Computed values

- amorphous InZnO_x (In/Zn = 1/2), O atom (bonded to 2 In and 2 Zn; 3.76 Å from the defect) at interstitial H (charge -1; as H on metal; nearest metals Zn at 1.6 Å, In at 2.2 Å, Zn at 2.4 Å, Zn at 3.1 Å and In at 3.3 Å): r2SCAN (remark: such values missed their lab check; a learned potential made the glass; usually not the lowest form at this charge) ¹⁷O quadrupolar coupling constant C_Q 2.18 MHz, EFG tensor asymmetry 0.82
- amorphous InZnO_x (In/Zn = 1/3), O atom (bonded to 2 In and 1 Zn; to 3 In and 1 Zn without the defect; 1.34 Å from the defect) at interstitial H (charge +1; as a hydroxyl; nearest metals Zn at 2.4 Å, Zn at 2.5 Å, In at 2.6 Å, In at 2.7 Å and In at 2.7 Å): LAK on r2SCAN geometries (remark: such values missed their lab check; a learned potential made the glass) ¹⁷O quadrupolar coupling constant C_Q 3.09 MHz
- amorphous In-Ga oxide (In:Ga = 2:1), O atom (bonded to 1 In and 2 Ga; 2.56 Å from the defect) at interstitial H (charge -1; as H on metal; nearest metals Ga at 1.7 Å, In at 1.9 Å, In at 2.9 Å, In at 3.2 Å and Ga at 3.6 Å): r2SCAN (remark: such values missed their lab check; a learned potential made the glass; usually not the lowest form at this charge) ¹⁷O quadrupolar coupling constant C_Q 6.27 MHz, EFG tensor asymmetry 0.33
- a-In–Ga–Zn–O with cation ratio In:Ga:Zn = 10:1:1, O atom (bonded to 4 In; 3.32 Å from the defect) at interstitial H (charge +1; as a hydroxyl; nearest metals Zn at 2.5 Å, In at 2.8 Å, In at 2.9 Å, In at 3.0 Å and In at 3.0 Å): HSE06 on r2SCAN geometries (remark: such values missed their lab check; a learned potential made the glass; the structure isn't a minimum in HSE06; includes a lasting rearrangement of the glass) ¹⁷O quadrupolar coupling constant C_Q 1.55 MHz
- amorphous InGaO_x (In/Ga = 1/1), O atom (bonded to 1 In and 2 Ga at 1.85 to 2.16 Å), defect-free, quenched sample 8: r2SCAN (remark: such values missed their lab check; a learned potential made the glass; the sign means little, as η is near 1) ¹⁷O quadrupolar coupling constant C_Q 4.60 MHz, EFG tensor asymmetry 1
- a-In–Ga–Zn–O with cation ratio In:Ga:Zn = 2:1:2, O atom (bonded to 3 In and 1 Zn; 3.01 Å from the defect) at an O vacancy with one H 2.9 Å away (charge -1; as H on metal; the missing O was bonded to 2 Ga and 1 Zn; the metals nearest to the vacant site are In at 2.1 Å, In at 2.1 Å, Zn at 2.2 Å, Zn at 3.3 Å and Ga at 3.4 Å): LAK on r2SCAN geometries (remark: such values missed their lab check; a learned potential made the glass; it may ionize in a larger cell; metals trap two of the electrons, and in HSE06 such forms are almost never as stable as charge +1; includes a lasting rearrangement of the glass; the sign means little, as η is near 1) ¹⁷O quadrupolar coupling constant C_Q -1.66 MHz
- amorphous GaZnO_x (Ga/Zn = 5/1), O atom (bonded to 3 Ga; 3.04 Å from the defect) at an O vacancy (charge 0; the missing O was bonded to 3 Ga; nearest metals Ga at 1.4 Å, Ga at 1.6 Å, Ga at 2.6 Å, Ga at 3.3 Å and Ga at 3.3 Å): HSE06 on r2SCAN geometries (remark: such values missed their lab check; a learned potential made the glass; includes a lasting rearrangement of the glass) ¹⁷O quadrupolar coupling constant C_Q 6.06 MHz
- amorphous InZnO_x (In/Zn = 1/5), O atom (bonded to 4 Zn; 3.03 Å from the defect) at interstitial H (charge -1; as a hydroxyl; nearest metals Zn at 2.4 Å, Zn at 2.6 Å, Zn at 2.7 Å, Zn at 2.9 Å and Zn at 3.0 Å): LAK on r2SCAN geometries (remark: such values missed their lab check; a learned potential made the glass; it may ionize in a larger cell; metals trap two of the electrons, and in HSE06 such forms are almost never as stable as charge +1) ¹⁷O quadrupolar coupling constant C_Q -2.13 MHz
- amorphous GaZnO_x (Ga/Zn = 1/5), O atom (bonded to 4 Zn; 2.93 Å from the defect) at interstitial H (charge -1; as a hydroxyl; nearest metals Zn at 2.4 Å, Zn at 2.5 Å, Zn at 2.5 Å, Zn at 2.8 Å and Zn at 3.1 Å): HSE06 on r2SCAN geometries (remark: such values missed their lab check; a learned potential made the glass; it may ionize in a larger cell; metals trap two of the electrons, and in HSE06 such forms are almost never as stable as charge +1) ¹⁷O quadrupolar coupling constant C_Q 2.24 MHz
- a-In–Ga–Zn–O with cation ratio In:Ga:Zn = 1:4:1, O atom (bonded to 3 Ga; 2.74 Å from the defect) at an O vacancy holding two H (charge 0; as two H on metals; the missing O was bonded to 1 In, 1 Ga and 1 Zn; nearest metals Ga at 1.7 Å, Zn at 2.1 Å, In at 2.3 Å, Ga at 3.3 Å and Ga at 3.7 Å): r2SCAN (remark: such values missed their lab check; a learned potential made the glass) ¹⁷O quadrupolar coupling constant C_Q 6.08 MHz, EFG tensor asymmetry 0.13
- a-In–Ga–Zn–O with cation ratio In:Ga:Zn = 1:3:2, O atom (bonded to 1 In, 2 Ga and 1 Zn; 2.91 Å from the defect) at an O vacancy (charge +2; the missing O was bonded to 3 Ga and 1 Zn; nearest metals Ga at 2.1 Å, Ga at 2.3 Å, Ga at 2.3 Å, Zn at 2.4 Å and Ga at 3.0 Å): HSE06 on r2SCAN geometries (remark: such values missed their lab check; a learned potential made the glass) ¹⁷O quadrupolar coupling constant C_Q -2.22 MHz
- a-In–Ga–Zn–O with cation ratio In:Ga:Zn = 2:1:1, O atom (bonded to 3 In and 1 Ga; 3.12 Å from the defect) at an O vacancy holding one H (charge -1; as H on metal; the missing O was bonded to 3 In and 1 Zn; nearest metals In at 1.8 Å, In at 2.1 Å, Zn at 2.2 Å, In at 2.3 Å and Ga at 3.2 Å): r2SCAN (remark: such values missed their lab check; a learned potential made the glass; it may ionize in a larger cell; metals trap two of the electrons, and in HSE06 such forms are almost never as stable as charge +1) ¹⁷O quadrupolar coupling constant C_Q 2.19 MHz, EFG tensor asymmetry 0.76
- a-In–Ga–Zn–O with cation ratio In:Ga:Zn = 1:2:1, O atom (bonded to 1 In, 1 Ga and 1 Zn; 3.03 Å from the defect) at an O vacancy holding one H (charge +1; as H on metal; the missing O was bonded to 1 In and 2 Ga; nearest metals Ga at 1.6 Å, Ga at 2.8 Å, In at 2.8 Å, In at 2.9 Å and Zn at 3.2 Å): HSE06 on r2SCAN geometries (remark: such values missed their lab check; a learned potential made the glass) ¹⁷O quadrupolar coupling constant C_Q 5.55 MHz
- amorphous GaZnO_x (Ga/Zn = 1/2), O atom (bonded to 2 Ga and 1 Zn; 3.58 Å from the defect) at interstitial H (charge -1; as a hydroxyl; nearest metals Zn at 2.4 Å, Zn at 2.5 Å, Zn at 2.6 Å, Zn at 2.6 Å and Ga at 3.2 Å): r2SCAN (remark: such values missed their lab check; a learned potential made the glass; metals trap two of the electrons, and in HSE06 such forms are almost never as stable as charge +1; includes a lasting rearrangement of the glass) ¹⁷O quadrupolar coupling constant C_Q 4.56 MHz, EFG tensor asymmetry 0.70
- a-In–Ga–Zn–O with cation ratio In:Ga:Zn = 2:1:3, O atom (bonded to 1 In and 2 Zn at 1.89 to 2.07 Å), defect-free, quenched sample 5: HSE06 on r2SCAN geometries (remark: such values missed their lab check; a learned potential made the glass) ¹⁷O quadrupolar coupling constant C_Q 4.31 MHz
- amorphous InZnO_x (In/Zn = 1/1), O atom (bonded to 3 In; 3.16 Å from the defect) at an O vacancy with one H 3.4 Å away (charge -1; as H on metal; the missing O was bonded to 3 In and 1 Zn; the metals nearest to the vacant site are Zn at 1.6 Å, In at 1.9 Å, In at 1.9 Å, In at 2.8 Å and In at 3.4 Å): r2SCAN (remark: such values missed their lab check; a learned potential made the glass; it may ionize in a larger cell; metals trap two of the electrons, and in HSE06 such forms are almost never as stable as charge +1) ¹⁷O quadrupolar coupling constant C_Q 5.31 MHz, EFG tensor asymmetry 0.18